Calculated properties

| Crystal | Space group | System | Theory | Remark | Result |
|---|---|---|---|---|---|
| L12 Pt3Co | - | substitutional titanium on the platinum site (Ti_Pt), 1 in 24 | AM05 | doubtful | total spin moment per cell 20.35 μB |
| monoclinic NbLi5O5 | C2/c, #15 | neutral lithium vacancy (V_Li) (site 1 of 3), 44-atom cell | vdW-DF-cx | - | total spin moment per cell 0.995 μB; largest local magnetic moment (spin contribution) 0.219 μB |
| monoclinic W2AgErO8 | C2/m, #12 | substitutional molybdenum on the tungsten site (Mo_W) (4-fold site), 1 in 4 | DFT-PBEsol | - | total spin moment per cell 6 μB; largest local magnetic moment (spin contribution) 2.885 μB |
| orthorhombic NbLaMg2N4 | Pmn21, #31 | substitutional barium on the lanthanum site (Ba_La), 1 in 4 | DFT-PBEsol | - | total spin moment per cell 1 μB; largest local magnetic moment (spin contribution) 0.156 μB |
| monoclinic Al4GaB3P8 | Cm, #8 | neutral aluminum vacancy (V_Al) (site 3 of 3), 32-atom cell | DFT-r2SCAN | doubtful: the cell, or its vacuum, may be too small for this result | total spin moment per cell 0.939 μB; largest local magnetic moment (spin contribution) 0.284 μB |
| cubic ZrCa6Se8 | Fm-3m, #225 | neutral zirconium on the calcium site (Zr_Ca), 30-atom cell | DFT-r2SCAN | doubtful: the moment doesn't fit the electron count, so bands are partly filled on this k-mesh | total spin moment per cell 1.555 μB; largest local magnetic moment (spin contribution) 0.730 μB |
| trigonal CaSrSi | P31m, #157 | neutral nitrogen at an interstitial site (N_i), 27-atom cell | DFT-PBEsol | doubtful | total spin moment per cell 0.097 μB; largest local magnetic moment (spin contribution) 0.002 μB |
| orthorhombic Ni5Pt6Mo | Cmmm, #65 | substitutional gallium on the platinum site (Ga_Pt) (next to 2 Mo, 6 Ni and 4 Pt), 1 in 18 | DFT-r2SCAN | doubtful | total spin moment per cell 10.58 μB |
| monoclinic TaLaO4 | P21/c, #14 | substitutional tin on the tantalum site (Sn_Ta), 1 in 4 | DFT-r2SCAN | - | total spin moment per cell 1 μB; largest local magnetic moment (spin contribution) 0.189 μB |
| wolframite-type InVO4 | P2/c | Ni substituting for In, 1 in 4 | DFT-PBEsol | - | total spin moment per cell 1 μB; largest local magnetic moment (spin contribution) 0.726 μB |
| monoclinic Al5InP5Sb | Cm, #8 | neutral phosphorus vacancy (V_P) (site 3 of 5), 36-atom cell | DFT-PBEsol | doubtful: the k-mesh, or the interpolation on it, may be too coarse | total spin moment per cell 0.442 μB; largest local magnetic moment (spin contribution) 0.029 μB |
| trigonal In6N4PAs | P3m1, #156 | neutral arsenic on the indium site (As_In) (site 5 of 6), 36-atom cell | MS1 | doubtful | total spin moment per cell 0.248 μB; largest local magnetic moment (spin contribution) 0.038 μB |
| monoclinic AlGa6Sb7 | Cm, #8 | neutral antimony on the gallium site (Sb_Ga) (site 4 of 6), 42-atom cell | DFT-r2SCAN | doubtful | total spin moment per cell 0.433 μB; largest local magnetic moment (spin contribution) 0.057 μB |
| orthorhombic AuLaS2 | Pbcm, #57 | substitutional phosphorus on the sulfur site (P_S) (5-fold site), 1 in 16 | DFT-r2SCAN | - | total spin moment per cell 1 μB; largest local magnetic moment (spin contribution) 0.247 μB |
| monoclinic ordered In0.75Al0.25As | Cm, #8 | substitutional titanium on the aluminum site (Ti_Al) (site 2 of 2), 1 in 6 | DFT-r2SCAN | - | total spin moment per cell 1 μB; largest local magnetic moment (spin contribution) 0.879 μB |
| cubic Co4IrTa | F-43m, #216 | substitutional iron on the cobalt site (Fe_Co), 1 in 16 | DFT-HSE06 | - | total spin moment per cell 32.64 μB; largest local magnetic moment (spin contribution) 3.229 μB |
| Mg2CdZnTe4 | Cm | Sb substituting for Te (next to 2 Cd, 1 Mg and 1 Zn), 1 in 16 | optPBE-vdW | doubtful | total spin moment per cell 0.111 μB; largest local magnetic moment (spin contribution) 0.024 μB |
| ZnTiN2 | I-42d | neutral F interstitial, 40-atom cell | DFT (LDA) | doubtful | total spin moment per cell 0.479 μB; largest local magnetic moment (spin contribution) 0.060 μB |
| tetragonal CdCs3Cl5 | I4/mcm, #140 | neutral interstitial cesium (Cs_i), 36-atom cell | AM05 | - | total spin moment per cell 1 μB; largest local magnetic moment (spin contribution) 0.497 μB |
| Rb2KNbO4 | I-42m | Ba substituting for K, 1 in 4 | DFT (LDA) | doubtful | total spin moment per cell 0.000 μB; largest local magnetic moment (spin contribution) 0.000 μB |
| triclinic CuSeO4 | P-1, #2 | substitutional fluorine on the oxygen site (F_O) (site 2 of 4), 1 in 24 | DFT (LDA) | doubtful | total spin moment per cell 1 μB; largest local magnetic moment (spin contribution) 0.544 μB |
| MnGeO3 | Cmcm | neutral Ge-on-Mn antisite, 30-atom cell | DFT-PBEsol | not the ground state | total spin moment per cell 25 μB; largest local magnetic moment (spin contribution) 4.453 μB |
| trigonal GaBaNaF6 | P312, #149 | neutral fluorine vacancy (V_F), 27-atom cell | DFT-r2SCAN | - | total spin moment per cell 1 μB; largest local magnetic moment (spin contribution) 0.153 μB |
| trigonal Al2Ga4NP5 | P3m1, #156 | neutral gallium vacancy (V_Ga) (site 1 of 4), 36-atom cell | DFT-r2SCAN | doubtful | total spin moment per cell 1.007 μB |